Simulation summary

RPBE on r2SCAN+rVV10 geometries predicts that a short-circuited TiN(111)/Al₀.₆₇Sc₀.₃₃N(0001)/TiN(111) capacitor with a wurtzite film and Ti-terminated electrodes (8 cation layers, zigzag-chain ordered alloy, rock-salt TiN lattice-matched to the film, abrupt monodomain, interfacial electrode metal plane at the top interface substituted by Ta, polarization directed away from the top interface) (remark: not checked against measurements; the electrode is strained by up to 5.6%; an electrode reconstructed) has a shift of the electron Schottky barrier at the upper interface relative to the unmodified interface of -0.04 eV.
PBEsol on r2SCAN+rVV10 geometries predicts that a wurtzite-phase Al₀.₆₇Sc₀.₃₃N(0001) layer between two molybdenum (110) contacts held at the same potential (8 cation planes thick, ordered alloy with zigzag chains of the rarer cation, bcc Mo strained to fit the film, single domain, with Ti in place of the metal of the electrode's first plane at its top interface, polarized away from the top interface) (remark: not checked against measurements) has a shift of the electron Schottky barrier at the upper interface relative to the unmodified interface of -0.46 eV.
PBEsol on r2SCAN+rVV10 geometries predicts that a shorted FeCAP made of (001)-oriented Pca21 Hf₀.₅Zr₀.₅O₂ and W(110) electrodes (8-cation-plane ordered-alloy film, bcc W electrodes strained to the film's in-plane lattice, abrupt monodomain model, P referenced to cubic fluorite, top electrode's interfacial plane replaced by Ru, polarization directed away from the top interface) (remark: not checked against measurements) has a shift of the electron Schottky barrier at the upper interface relative to the unmodified interface of 0.38 eV.